{"formula": "Al-segregated Ru(0001)/3C-SiC(111) coincidence interface, Si-terminated", "case": "Γ = 1/0.76 atoms/nm², 4:3 interface supercell, twisted by 30°, SiC lattice strained 1.4% and 1.4%", "xc": "r²SCAN", "remark": "this method missed its lab check; an idealized interface, with no sites tried inside the SiC; a lower, rearranged form on a fracture surface isn't counted", "Rice-Wang change in the work of separation per solute atom (negative if embrittling) (solute on the Ru fracture surface) [eV]": -0.45, "change in the work of separation per area (solute on the Ru fracture surface) [J/m²]": -0.09}
{"formula": "SiMe3Cl adsorbed on hydroxylated monoclinic ZrO2(001), with 7.5 bridging OH per nm²", "case": "molecular adsorption, coverage 0.93 nm⁻²", "xc": "RPBE-D3//r2SCAN+rVV10", "remark": "not checked against measurements; at best metastable, as a reacted form is lower in r2SCAN+rVV10", "adsorption energy (negative if bound) [eV]": -0.56}
{"formula": "hydroxylated (010) surface of β-Ga2O3 with terminal and bridging OH densities of 5.8 and 5.8 nm⁻², respectively", "case": "reaction O-Sn(iPr)(NMe2)2* + H2O → O-Sn(iPr)(NMe2)(OH)* + HNMe2 (co-reactant's ligand exchange; following O-H* + Sn(iPr)(NMe2)3 → O-Sn(iPr)(NMe2)2* + HNMe2; the grafted Sn is bonded to one O and two OH of the surface), 1.37 nm² slab cell", "xc": "r2SCAN+rVV10", "remark": "this method missed its lab check on barriers; a barrierless path may exist; a higher saddle may lie on the way; other bonds change too; the barrier may be largely the molecule's release from another site; the path ends above the lowest product, and the step's own rise may be far lower; the reference surface relaxed to a lower form", "overall barrier (largest rise from any state to a later one, desorption included) [eV]": 1.38}
{"formula": "GaN(0001) with 0.75 ML OH and 0.25 ML H2O together capping every top Ga atom", "case": "Zn atom (in C2H5Zn; bonded to C, and to 3 O of the surface) of the adsorbed product of the step O-H* + ZnEt2 → O-ZnEt* + C2H6, at a coverage of 0.95/nm²", "xc": "HSE06 ΔSCF on r2SCAN+rVV10 geometries", "remark": "not checked against measurements; the slab has an unscreened polarization field; the surface is metastable, as it has a lower form; the product may have lower forms", "core-level Zn 2p3/2 binding-energy shift (relative to Zn bonded to 2 C in gaseous ZnEt2) [eV]": -2.39}
{"formula": "indium gallium oxide (amorphous, 1 In per 1 Ga)", "case": "O atom (bonded to 1 In and 2 Ga; to 2 In and 2 Ga without the defect; 2.54 Å from the defect) at an O vacancy holding two H (charge 0; as two H on metals; the missing O was bonded to 3 In and 1 Ga; nearest metals In at 1.9 Å, In at 2.1 Å, Ga at 2.4 Å, In at 2.5 Å and In at 3.9 Å)", "xc": "r²SCAN", "remark": "such values missed their lab check; a learned potential made the glass", "quadrupole coupling C_Q of ¹⁷O [MHz]": -4.06, "field-gradient asymmetry η": 0.73}
{"formula": "non-crystalline SiO2 with free OH at an areal density of 1.4 nm⁻²", "case": "etch step (*O)2SiF2 + HF(g) + H2O(g) → (*O)SiF3 + *OH + H2O(g) (HF breaking the Si-O back bond, with H2O as the proton's relay; once the site has reacted with 1 HF), 1.45 nm² slab cell, reaction at the Si with starting bonds of 1.58 and 1.58 Å to F and 1.59 and 1.61 Å to O, of which the 1.61 Å one is cleaved", "xc": "transition-state theory on RPBE//r2SCAN+rVV10", "remark": "r2SCAN+rVV10 missed its lab check on barriers; one patch of a glass that a learned potential made; one site of one small amorphous model; the surface is metastable, as it has a lower form", "log10 of the rate constant of crossing the barrier in s⁻¹ (from the adsorbed state, 25 °C)": -15.7, "log10 of the rate constant of crossing the barrier in s⁻¹ (from the adsorbed state, 250 °C)": -4.3, "log10 of the rate constant of crossing the barrier in s⁻¹ (from the adsorbed state, 600 °C)": 1.8}
{"formula": "N_O near the a-HfO2/a-InGaZn4O7 interface", "case": "in the amorphous InGaZn4O7, 2.7 Å away from interface 1", "xc": "r²SCAN", "remark": "one site in one model; the glass itself may hold the carrier; includes a wider rearrangement of the stack; an unsure charge correction; its depth differs with its charge; the same calculation in HSE06 missed its lab check", "transition level above valence band of amorphous InGaZn4O7 (+5/+4) [eV]": 0.86, "transition level above valence band of amorphous InGaZn4O7 (+4/0) [eV]": 1.17, "transition level above valence band of amorphous InGaZn4O7 (+4/-1) [eV]": 1.17}
{"formula": "Si(110), with one H on each top Si atom", "case": "reaction Si-H* + SiH3(NiPr2) → Si-SiH3* + HNiPr2 (ligand exchange on a hydrogen-ended surface), 1.25 nm² slab cell", "xc": "transition-state theory on ωB97M-V//r2SCAN+rVV10 with a CCSD(T) cluster correction", "remark": "not checked against measurements", "log10 of the rate constant of crossing the barrier in s⁻¹ (from the adsorbed state, 100 °C)": -6.1, "log10 of the rate constant of crossing the barrier in s⁻¹ (from the adsorbed state, 200 °C)": -2.2, "log10 of the rate constant of crossing the barrier in s⁻¹ (from the adsorbed state, 300 °C)": 0.2, "log10 of the rate constant of crossing the barrier in s⁻¹ (from the adsorbed state, 400 °C)": 2.0}
{"formula": "pristine Ir(111)", "case": "ordered monolayer of the phosphonic acid C11H25O3P (R-PO(OH)2 → RPO3H* + ½ H2, R = undecyl), packing density 5.24 molecules/nm², 1 per supercell", "xc": "optB88-vdW on rev-vdW-DF2 geometries", "remark": "not checked against measurements; noisy by about 0.05 eV", "work function of the uncoated surface [eV]": 5.77}
{"formula": "N on Si's site with added H near the interface of pseudomorphic Si0.75Ge0.25 on Si(001)", "case": "located in Si0.75Ge0.25, interface 1 at a distance of 3.1 Å", "xc": "HSE", "remark": "one site in one model; not checked against measurements", "binding energy (positive if bound) relative to a free H atom (charge 0 before and after) [eV]": 2.96, "binding energy (positive if bound) relative to a free H atom (Fermi level at the VBM of Si0.75Ge0.25) [eV]": 2.86, "binding energy (positive if bound) relative to a free H atom (Fermi level at mid-gap of Si0.75Ge0.25) [eV]": 2.96, "binding energy (positive if bound) relative to a free H atom (Fermi level at the CBM of Si0.75Ge0.25) [eV]": 2.64}
{"formula": "elementary step CH2F2* + * → CHF2* + H* on Rh(100)", "xc": "optB88-vdW//rev-vdW-DF2", "remark": "the same calculation in rev-vdW-DF2 missed its lab check", "activation barrier from the adsorbed reactant [eV]": 0.62, "energy of the transition state relative to the gas-phase reactant [eV]": 0.33}
{"formula": "NiSi2", "sg": "Fm-3m, cubic", "case": "vacancy-assisted Cd migration, substitutional on the Si site, paired with V_Si", "xc": "PBEsol on r2SCAN geometries", "remark": "not checked against measurements", "solute-vacancy binding energy (positive if they attract) [eV]": -0.17}
{"formula": "indium zinc oxide (amorphous, 2 In per 1 Zn)", "case": "O atom (bonded to 3 In; 2.58 Å from the defect) at interstitial H (charge -1; as H on metal; nearest metals Zn at 1.6 Å, Zn at 1.8 Å, Zn at 2.9 Å, In at 2.9 Å and In at 3.1 Å)", "xc": "LAK on r2SCAN geometries", "remark": "such values missed their lab check; a learned potential made the glass; usually not the lowest form at this charge", "quadrupole coupling C_Q of ¹⁷O [MHz]": 5.88}
{"formula": "clean (110) surface of GaSb", "case": "reaction Si2H6(g) → SiH3* + SiH3* (dissociative adsorption; SiH3 goes to the Sb atom and SiH3 to the Ga atom) at two bonded surface atoms (bare Ga and bare Sb), 1.58 nm² slab cell", "xc": "r2SCAN+rVV10", "Si-Sb distance at the transition state (a bond that the reaction forms) [Å]": 2.68, "Si-Ga distance at the transition state (a bond that the reaction forms) [Å]": 2.65, "Si-Si distance at the transition state (a bond that the reaction breaks) [Å]": 2.71, "lower bound on the transition state's imaginary frequency [cm-1]": 159}
{"formula": "reaction Sc(CH3NCH2)(N(CH3)2)* → Sc(N(CH3)2)* + CH3NCH2* on Sc/Si-terminated ScSi(010) (axes c < a < b)", "xc": "RPBE//rev-vdW-DF2", "activation barrier from the adsorbed reactant [eV]": 2.05}
{"formula": "Y-substituted wurtzite Al0.67Sc0.33N (16.7% cation-site substitution)", "case": "(0001) film, biaxial strain ε = +3%, one Al24Sc16Y8N48 quasirandom cell, lowest-lying unconstrained +P to −P path found, 48 f.u.", "xc": "r²SCAN", "remark": "not checked against measurements", "switching barrier [meV per formula unit]": 23.3}